Calculated properties

Within ωB97M-V//ωB97X-D3(BJ), the exchange reaction SiBr4(g) + SiH3N(CH3)2(g) → SiBr3N(CH3)2(g) + SiH3Br(g) (remark: not checked against measurements) is found to have a Gibbs energy of reaction at 400 °C and 1 bar of -38.0 kJ/mol.